r2SCAN on HSE06 geometries predicts that Ti on Ga's site in zinc-blende GaP [F-43m] (charge 0, spin 1/2, about D2 symmetry, nucleus: P with 4 Ga at 2.36 Å, 5.95 Å from the atom with the most spin, mean of 4 alike) (remark: the isotropic part lacks core polarization) has a ³¹P isotropic hyperfine interaction a_iso of 4.23 MHz and an axial hyperfine parameter b of phosphorus-31 (with A∥ = a + 2b) of 0.38 MHz.